With rVV10, we obtain for Pt3SSe3Te2 (space group No. 156) a single-crystal elastic constant C33 of 36.59 GPa, a single-crystal elastic constant C44 of 21.08 GPa and a Poisson's ratio from the Hill-averaged bulk and shear moduli of 0.278.

Calculations on Al3Co2W (space group No. 123) with DFT-PBEsol yield a single-crystal elastic constant C33 of 218.8 GPa, a single-crystal elastic constant C44 of 127.0 GPa, a Poisson's ratio from the Hill-averaged bulk and shear moduli of 0.297, a longitudinal sound speed in the polycrystalline material of 6.155 km/s, a speed of sound (shear waves, polycrystal) of 3.306 km/s and an elastic Debye temperature θ_D of 472.9 K.

Calculations on Ag5ZrO3 (space group No. 157) with DFT-PBEsol yield a single-crystal elastic constant C33 of 166.0 GPa, a single-crystal elastic constant C44 of 2.58 GPa and a Poisson's ratio from the Hill-averaged bulk and shear moduli of 0.455.

Calculations on AuSr2O2F (space group No. 166) with DFT-PBEsol yield a single-crystal elastic constant C33 of 59.15 GPa, a single-crystal elastic constant C44 of 13.64 GPa, a Poisson's ratio from the Hill-averaged bulk and shear moduli of 0.405, a longitudinal sound speed in the polycrystalline material of 3.416 km/s, a speed of sound (shear waves, polycrystal) of 1.364 km/s and an elastic Debye temperature θ_D of 173.0 K.

With rVV10, we obtain for ordered GeS0.5Se1.5 (space group No. 164) a single-crystal elastic constant C33 of 28.57 GPa, a single-crystal elastic constant C44 of 8.09 GPa and a Poisson's ratio from the Hill-averaged bulk and shear moduli of 0.315.

Calculations on Os3V2 (space group No. 139) with DFT-PBEsol yield a single-crystal elastic constant C33 of 431.1 GPa, a single-crystal elastic constant C44 of 139.3 GPa, a Poisson's ratio from the Hill-averaged bulk and shear moduli of 0.326, a longitudinal sound speed in the polycrystalline material of 5.324 km/s, a speed of sound (shear waves, polycrystal) of 2.704 km/s and an elastic Debye temperature θ_D of 378.2 K.

With DFT-PBEsol, we obtain for Sn2Al3CoSc3 (space group No. 189) a single-crystal elastic constant C33 of 170.8 GPa, a single-crystal elastic constant C44 of 84.37 GPa, a Poisson's ratio from the Hill-averaged bulk and shear moduli of 0.217, a longitudinal sound speed in the polycrystalline material of 5.914 km/s, a speed of sound (shear waves, polycrystal) of 3.554 km/s and an elastic Debye temperature θ_D of 442.0 K.

Calculations on ε-dititanium nitride (space group No. 136) with DFT-PBEsol yield a single-crystal elastic constant C33 of 458.3 GPa, a single-crystal elastic constant C44 of 148.4 GPa and a Poisson's ratio from the Hill-averaged bulk and shear moduli of 0.256.

Calculations on ZrBaAs2O8 (space group No. 147) with DFT-PBEsol yield a single-crystal elastic constant C33 of 72.92 GPa, a single-crystal elastic constant C44 of 36.22 GPa, a Poisson's ratio from the Hill-averaged bulk and shear moduli of 0.157, a longitudinal sound speed in the polycrystalline material of 3.749 km/s, a speed of sound (shear waves, polycrystal) of 2.391 km/s and an elastic Debye temperature θ_D of 312.4 K.

Calculations on Pt2Zr2Ca (space group No. 139) with DFT-HSE06 yield a single-crystal elastic constant C33 of 146.0 GPa, a single-crystal elastic constant C44 of 32.86 GPa, a Poisson's ratio from the Hill-averaged bulk and shear moduli of 0.341, a longitudinal sound speed in the polycrystalline material of 4.369 km/s, a speed of sound (shear waves, polycrystal) of 2.145 km/s and an elastic Debye temperature θ_D of 252.2 K.

With DFT-PBEsol, we obtain for Cu3Y3SiGe2 (space group No. 189) a single-crystal elastic constant C33 of 194.5 GPa, a single-crystal elastic constant C44 of 86.86 GPa, a Poisson's ratio from the Hill-averaged bulk and shear moduli of 0.249, a longitudinal sound speed in the polycrystalline material of 5.317 km/s, a speed of sound (shear waves, polycrystal) of 3.074 km/s and an elastic Debye temperature θ_D of 389.2 K.

With rVV10, we obtain for TaHf2S3Te3 (space group No. 156) a single-crystal elastic constant C33 of 46.17 GPa, a single-crystal elastic constant C44 of 11.96 GPa and a Poisson's ratio from the Hill-averaged bulk and shear moduli of 0.246.

With rVV10, we obtain for ThMgBr6 (space group No. 162) a single-crystal elastic constant C33 of 61.48 GPa, a single-crystal elastic constant C44 of 1.19 GPa, a maximum zone-centre vibrational frequency of the computational cell of 285.9 cm⁻¹ and a Poisson's ratio from the Hill-averaged bulk and shear moduli of 0.333.

Calculations on GeSi8C (space group No. 160) with DFT-PBEsol yield a single-crystal elastic constant C33 of 224.6 GPa, a single-crystal elastic constant C44 of 55.41 GPa, a Poisson's ratio from the Hill-averaged bulk and shear moduli of 0.254, an empirical Vickers hardness estimate of 8.550 GPa, a longitudinal sound speed in the polycrystalline material of 7.816 km/s and a speed of sound (shear waves, polycrystal) of 4.489 km/s.

Calculations on Ga3RhCa (space group No. 107) with DFT-PBEsol yield a single-crystal elastic constant C33 of 131.9 GPa, a single-crystal elastic constant C44 of 26.58 GPa, an unscreened plasma energy averaged over polarisation directions of 5.717 eV, a bare in-plane plasma frequency ω_p,ab of 5.890 eV, a c-axis unscreened plasma energy of 5.354 eV and a ρ_0λ averaged over transport directions of 10.43 10⁻¹⁶ Ω m².

With DFT-PBEsol, we obtain for CuPdV3 (space group No. 107) a single-crystal elastic constant C33 of 268.2 GPa, a single-crystal elastic constant C44 of 67.02 GPa, an unscreened plasma energy averaged over polarisation directions of 3.624 eV, a bare in-plane plasma frequency ω_p,ab of 3.981 eV, a c-axis unscreened plasma energy of 2.775 eV and a ρ_0λ averaged over transport directions of 11.91 10⁻¹⁶ Ω m².

Calculations on WSi5C6 (space group No. 156) with DFT-HSE06 yield a single-crystal elastic constant C33 of 553.0 GPa, a single-crystal elastic constant C44 of 131.1 GPa, a Poisson's ratio from the Hill-averaged bulk and shear moduli of 0.211, a longitudinal sound speed in the polycrystalline material of 9.525 km/s, a speed of sound (shear waves, polycrystal) of 5.763 km/s and an elastic Debye temperature θ_D of 860.8 K.

With DFT-PBEsol, we obtain for Al2CuTi (space group No. 160) a single-crystal elastic constant C33 of 263.2 GPa, a single-crystal elastic constant C44 of 53.00 GPa, an unscreened plasma energy averaged over polarisation directions of 3.702 eV, a bare in-plane plasma frequency ω_p,ab of 4.367 eV, a c-axis unscreened plasma energy of 1.722 eV and a ρ_0λ averaged over transport directions of 18.18 10⁻¹⁶ Ω m².

Calculations on Ni6SiSb (space group No. 123) with DFT-HSE06 yield a single-crystal elastic constant C33 of 296.5 GPa, a single-crystal elastic constant C44 of 98.35 GPa, a Poisson's ratio from the Hill-averaged bulk and shear moduli of 0.322, a longitudinal sound speed in the polycrystalline material of 5.912 km/s, a speed of sound (shear waves, polycrystal) of 3.032 km/s and an elastic Debye temperature θ_D of 449.0 K.

Calculations on CuNiTi4 (space group No. 123) with DFT-PBEsol yield a single-crystal elastic constant C33 of 172.2 GPa, a single-crystal elastic constant C44 of 89.01 GPa, an unscreened plasma energy averaged over polarisation directions of 3.631 eV, a bare in-plane plasma frequency ω_p,ab of 3.999 eV, a c-axis unscreened plasma energy of 2.752 eV and a ρ_0λ averaged over transport directions of 14.21 10⁻¹⁶ Ω m².

Calculations on 2H-AlAuO2 (space group No. 194) with DFT-PBEsol yield a single-crystal elastic constant C33 of 508.2 GPa, a single-crystal elastic constant C44 of 34.84 GPa, a Poisson's ratio from the Hill-averaged bulk and shear moduli of 0.326, a longitudinal sound speed in the polycrystalline material of 5.529 km/s, a speed of sound (shear waves, polycrystal) of 2.811 km/s and an elastic Debye temperature θ_D of 420.8 K.

Calculations on Zn2AgAu2La (space group No. 164) with DFT-PBEsol yield a single-crystal elastic constant C33 of 112.0 GPa, a single-crystal elastic constant C44 of 20.44 GPa, an unscreened plasma energy averaged over polarisation directions of 5.222 eV, a bare in-plane plasma frequency ω_p,ab of 5.581 eV, a c-axis unscreened plasma energy of 4.419 eV and a ρ_0λ averaged over transport directions of 12.03 10⁻¹⁶ Ω m².

Calculations on Lu3MgO (space group No. 221) with DFT-r2SCAN yield a single-crystal elastic constant C33 of 163.8 GPa, a single-crystal elastic constant C44 of 50.82 GPa, a maximum zone-centre vibrational frequency of the computational cell of 367.2 cm⁻¹, a Poisson's ratio from the Hill-averaged bulk and shear moduli of 0.222, a longitudinal sound speed in the polycrystalline material of 4.103 km/s and a speed of sound (shear waves, polycrystal) of 2.452 km/s.

With DFT-PBEsol, we obtain for Ru3Cu3NbTa (space group No. 99) a single-crystal elastic constant C33 of 264.3 GPa, a single-crystal elastic constant C44 of 121.0 GPa, a Poisson's ratio from the Hill-averaged bulk and shear moduli of 0.331, a longitudinal sound speed in the polycrystalline material of 5.355 km/s, a speed of sound (shear waves, polycrystal) of 2.692 km/s and an elastic Debye temperature θ_D of 375.2 K.